Simulation summary

Within r2SCAN, Ta at the Σ9 (114)[1-10] symmetric tilt grain boundary in bcc Mo (substituting for Mo 2.6 Å from the boundary plane, one solute atom per 0.84 nm²) (remark: this method missed its lab check) is found to have a segregation energy ΔE_seg from a bulk Mo substitutional site (negative if bound) of 0.04 eV.